First-principles data

Formula	System	Functional	Remark	Areal density of contacts between oxygen in the film and platinum in the electrode [per nm²]	Shortest contact distance between film O and electrode Pt atoms [angstrom]	Mean interfacial bond length between film O and electrode Pt [angstrom]
metal-ferroelectric-metal stack of (111)-oriented Pca2_1 Hf0.5Zr0.5O2 and Pt(111) electrodes at zero bias	6 cation planes thick, ordered alloy, fcc Pt strained to fit the film, abrupt single-domain model, polarization counted from cubic fluorite, with W in place of all the outermost cations and 1 O added for each outermost cation at its top interface, polarized away from the top interface, at the interface that the polarization points away from	r2SCAN+rVV10	not checked against measurements; an electrode reconstructed; the film became distorted at an interface; the film reconstructed here	8.8	2.07	2.13